Computed values

## ordered HfSn0.5Si0.5O4 (space group I-4m2, tetragonal)
HSEsol results
remark: doubtful: it includes the strain energy of another functional's geometry
energy of mixing from HfSiO4 and HfSnO4 in the I41/amd structure: 33.37 meV/atom